Simulation summary

Sc$_{2}$Cd$_{6}$SnC in R3m; r²SCAN; ΔH$_{f}$: -0.2 eV per atom
SrMgGe$_{2}$O$_{6}$ in C2/c; r²SCAN; ΔH$_{f}$: -2.5 eV per atom
K$_{2}$Li$_{3}$InO$_{4}$ in P$\bar{1}$; r²SCAN; ΔH$_{f}$: -1.8 eV per atom
ScOF in R$\bar{3}$m; r²SCAN+D4; ΔH$_{f}$: -4.1 eV per atom